AM05 gives MgAg2TiS4 (#82) (remark: doubtful) an electron effective mass of 1.08 m_e.

rVV10 predicts that In2Ga4Te5Se (#8) has an electron effective mass of 0.09 m_e.

GGA-PBEsol gives bismuth niobate (#15) an electron effective mass of 1.12 m_e.

LDA gives a sheet of Sn4PtS10 (C2/m) (2 layers) (remark: doubtful) an electron effective mass of 0.51 m_e.

r²SCAN predicts that AuAlSeS (#8) (remark: doubtful) has an electron effective mass of 0.32 m_e.

r2SCAN+D3(BJ) gives an isolated sheet of HfTeHI (#160) (1 layer) an electron effective mass of 1.17 m_e.

rev-vdW-DF2 gives a sheet of W2SeTe3 (P2/m) (1 layer) an electron effective mass of 0.36 m_e.

r2SCAN+D3(BJ) predicts that AlIn2Se3 (P1) has an electron effective mass of 0.16 m_e.

r2SCAN+D3(BJ) predicts that Cd3Zn2S2Se3 (R3m) has an electron effective mass of 0.13 m_e.

r²SCAN predicts that CaAgTeF (#129) has an electron effective mass of 0.26 m_e.

r²SCAN predicts that Ba2Ti3Se8 (C2/m) (remark: doubtful) has an electron effective mass of 0.89 m_e.

r²SCAN gives Cu4Cd2Si2Te3S5 (#6) an electron effective mass of 0.18 m_e.

r2SCAN+D3(BJ) predicts that AsSe2 (#5) has an electron effective mass of 1.11 m_e.

GGA-PBEsol gives Rb4HfTe4 (I-42m) an electron effective mass of 0.86 m_e.

r²SCAN predicts that Fr3Y2LuS6 (#12) (remark: doubtful) has an electron effective mass of 0.46 m_e.

WC predicts that RbAlO2 (I-42d) has an electron effective mass of 0.38 m_e.